DFT results

Within r²SCAN, Al27Co6La2 (space group R-3m) (elements: metals) (remark: another defect is cheaper) is found to have a lowest antisite pair formation energy of 3.47 eV.
Within r²SCAN, Al6CoGe2 (space group P-62m) is found to have a lowest antisite pair formation energy of 0.75 eV.
Within r²SCAN, CuLaSb2 (space group P4/nmm) (elements: metals) is found to have a lowest antisite pair formation energy of 3.50 eV.
La3Cu3Sb4 (space group I-43d) (elements: metals) was studied in r²SCAN (remark: another defect is cheaper), where its lowest antisite pair formation energy equals 5.23 eV.